Calculated properties

r2SCAN run on monoclinic Ba2YAg5Se6 (C2/m, monoclinic) finished: K0 = 50 GPa
r2SCAN run on tetragonal RbBa4Sb3O (I4/mcm, tetragonal) finished: K0 = 26 GPa
r2SCAN run on orthorhombic Y4CuTe3 (Cmmm, orthorhombic) finished: K0 = 61 GPa
r2SCAN run on tetragonal KNa8Ag4 (I4/mmm, tetragonal) finished: K0 = 18 GPa
r2SCAN run on rhombohedral CaGa2N2 (R-3m, rhombohedral) finished: K0 = 135 GPa
r2SCAN run on Ti3GeO8 (Amm2) finished: K0 = 220 GPa
r2SCAN run on Ag2CdSiSe2S2 (Pc) finished: K0 = 55 GPa
r2SCAN run on tetragonal Mn7Pt9 (I4/mmm, tetragonal) finished: K0 = 189 GPa